hexagonal SnNbSe2 [P-6m2, no. 187] by r²SCAN -> average partial charge on tin by Bader partitioning 0.35 e, average partial charge on niobium by Bader partitioning 1.39 e, average partial charge on selenium by Bader partitioning -0.87 e
monoclinic Ca2La3Sn4 [P2_1/c, no. 14] by r²SCAN -> average partial charge on calcium by Bader partitioning 1.39 e, average partial charge on lanthanum by Bader partitioning 1.32 e, average partial charge on tin by Bader partitioning -1.68 e
monoclinic TcO(SO4) [C2/c, no. 15] by r²SCAN -> average partial charge on technetium by Bader partitioning 2.21 e, average partial charge on sulfur by Bader partitioning 4.12 e, average partial charge on oxygen by Bader partitioning -1.27 e
monoclinic Ba6AuGa2N [P2_1/c, no. 14] by r²SCAN -> average partial charge on barium by Bader partitioning 1.12 e, average partial charge on gold by Bader partitioning -1.20 e, average partial charge on gallium by Bader partitioning -1.82 e, average partial charge on nitrogen by Bader partitioning -1.86 e
orthorhombic In3Se [Imma, no. 74] by r2SCAN+rVV10 -> average partial charge on indium by Bader partitioning 0.31 e, average partial charge on selenium by Bader partitioning -0.92 e
RuRh [P-6m2] by r²SCAN -> average partial charge on ruthenium by Bader partitioning 0.10 e, average partial charge on rhodium by Bader partitioning -0.10 e
triclinic C12H10Cu3I3N6 [P-1, no. 2] by r2SCAN+rVV10 -> average partial charge on copper by Bader partitioning 0.49 e, average partial charge on carbon by Bader partitioning 0.36 e, average partial charge on nitrogen by Bader partitioning -0.98 e, average partial charge on hydrogen by Bader partitioning 0.15 e, average partial charge on iodine by Bader partitioning -0.47 e
C30H26N8NiO4S6 [P-1] by r2SCAN+rVV10 -> average partial charge on nickel by Bader partitioning 0.54 e, average partial charge on carbon by Bader partitioning 0.15 e, average partial charge on oxygen by Bader partitioning -0.50 e, average partial charge on nitrogen by Bader partitioning -0.91 e, average partial charge on hydrogen by Bader partitioning 0.10 e, average partial charge on sulfur by Bader partitioning 0.28 e
tetragonal Ba4Nd2Cu2O9 [P-4n2, no. 118] by r2SCAN+U -> average partial charge on barium by Bader partitioning 1.51 e, average partial charge on neodymium by Bader partitioning 2.13 e, average partial charge on copper by Bader partitioning 1.03 e, average partial charge on oxygen by Bader partitioning -1.37 e
AuSbS2 [P-1] by r2SCAN+rVV10 -> average partial charge on gold by Bader partitioning 0.13 e, average partial charge on antimony by Bader partitioning 1.23 e, average partial charge on sulfur by Bader partitioning -0.68 e
CsAlF4 [Pnma] by r²SCAN -> average partial charge on cesium by Bader partitioning 0.94 e, average partial charge on aluminum by Bader partitioning 2.64 e, average partial charge on fluorine by Bader partitioning -0.90 e
monoclinic La6CO2N3 [C2/m, no. 12] by r²SCAN -> average partial charge on lanthanum by Bader partitioning 1.74 e, average partial charge on carbon by Bader partitioning -2.01 e, average partial charge on oxygen by Bader partitioning -1.46 e, average partial charge on nitrogen by Bader partitioning -1.83 e